Simulation summary

crystal & space group & system & functional & result \\
\hline
BaSrZr$_{2}$O$_{6}$ (barium strontium zirconium oxide) & Amm2 & biaxial ε$_{∥}$ = +1.5%, (010) plane & DFT (PBE) & cell length a 8.532 Å; b 5.887 Å; cell parameter along the c axis 6.047 Å; mass density 5.504 g cm⁻³; average nearest-neighbor distance 2.237 Å; shortest O–X distance (X in the first shell) 2.076 Å \\
TiTaNb$_{2}$Co$_{4}$ intermetallic & Amm2 & under uniaxial strain of +1.6% in the [001] direction & DFT (PBEsol) & cell length a 4.115 Å; b 6.505 Å; cell parameter along the c axis 8.014 Å; mass density 10.07 g cm⁻³; average nearest-neighbor distance 2.515 Å; shortest Ti–X distance (X in the first shell) 2.484 Å \\
CsK2Mn2O4 & Fddd & - & PBE+U & cell length a 6.054 Å; b 11.86 Å; cell parameter along the c axis 18.40 Å \\
Mo$_{3}$Mn$_{3}$IrPt intermetallic & Pm & biaxial ε$_{∥}$ = +1.5%, (001) plane & DFT-LDA & cell length a 5.416 Å; b 4.275 Å; cell parameter along the c axis 5.328 Å; mass density 13.06 g cm⁻³; average nearest-neighbor distance 2.531 Å; shortest Mo–X distance (X in the first shell) 2.475 Å \\
Pb$_{2}$CaTa$_{3}$O$_{9}$ (lead calcium tantalum oxide) & P4/mmm & biaxial ε$_{∥}$ = +0.5%, (001) plane & DFT (PBEsol) & cell length a 4.043 Å; cell parameter along the c axis 12.04 Å; mass density 9.627 g cm⁻³; average nearest-neighbor distance 2.166 Å; shortest O–X distance (X in the first shell) 1.968 Å; longest O bond length in the first coordination shell 2.036 Å \\
RuCoPd$_{2}$Si$_{8}$ (ruthenium cobalt palladium silicide) & P4mm & biaxial ε$_{∥}$ = +1.5%, (001) plane & DFT (PBEsol) & cell length a 3.905 Å; cell parameter along the c axis 11.61 Å; mass density 5.607 g cm⁻³; average nearest-neighbor distance 2.393 Å; shortest Si–X distance (X in the first shell) 2.298 Å; longest Si bond length in the first coordination shell 2.887 Å \\
GeSi$_{5}$C$_{5}$Sn & P3m1 & biaxial ε$_{∥}$ = -1%, (0001) plane & DFT (PBE) & cell length a 3.219 Å; cell parameter along the c axis 16.83 Å; mass density 4.309 g cm⁻³; average nearest-neighbor distance 1.949 Å; shortest Ge–X distance (X in the first shell) 2.309 Å; longest Ge bond length in the first coordination shell 2.418 Å \\
TiNbO$_{4}$ (titanium niobium oxide) & I$\bar{4}$m2 & under uniaxial strain of +1.6% in the [110] direction & r2SCAN meta-GGA & cell length a 3.919 Å; cell parameter along the c axis 9.712 Å; mass density 4.560 g cm⁻³; average nearest-neighbor distance 2.002 Å; shortest Ti–X distance (X in the first shell) 2.005 Å; longest Ti bond length in the first coordination shell 2.027 Å \\
RuCoPtAg & Pmmm & at 3 GPa & DFT (PBEsol) & cell length a 3.723 Å; b 3.813 Å; cell parameter along the c axis 3.897 Å; mass density 13.90 g cm⁻³; average nearest-neighbor distance 2.665 Å; shortest Ru–X distance (X in the first shell) 2.665 Å \\
Hg$_{2}$SSe & P3m1 & - & DFT (PBEsol) & cell length a 4.252 Å; cell parameter along the c axis 6.963 Å; mass density 7.803 g cm⁻³; average nearest-neighbor distance 2.579 Å; shortest Se–X distance (X in the first shell) 2.639 Å; longest Se bond length in the first coordination shell 2.670 Å \\
AlB$_{3}$N$_{4}$ & P$\bar{6}$m2 & at p = 0.5 GPa & PBE+D3(BJ) & cell length a 2.708 Å; mass density 2.287 g cm⁻³; average nearest-neighbor distance 1.564 Å; shortest Al–X distance (X in the first shell) 1.564 Å; longest Al bond length in the first coordination shell 1.564 Å; relative volume change -1.700 % \\
Zr$_{3}$CN & R$\bar{3}$ & - & r2SCAN meta-GGA & cell length a 5.697 Å; cell parameter along the c axis 15.97 Å; mass density 6.651 g cm⁻³; average nearest-neighbor distance 2.289 Å; shortest N–X distance (X in the first shell) 2.288 Å; longest N bond length in the first coordination shell 2.325 Å \\